ZnGaInO4 (P2/m), O_{i}–W_{In} center, Ga and Zn ordered in rows, charge +3, on the In site with 6 O at 2.17 to 2.23 Å and the O site with 1 Ga at 1.94 Å and 3 In at 2.21 to 2.23 Å, atom: W with 7 O at 1.88 to 2.24 Å, part of the defect; r²SCAN; Bader charge of W (ground state) 3.01 e